Calculated properties

zinc blende InSb by PBEsol+D3(BJ) (remark: doubtful: it includes the strain energy of another functional's geometry) → E_form 0.02 eV atom⁻¹; vs experiment: formation enthalpy = -7.44 kcal/mol, or -0.161 eV/atom (298 K)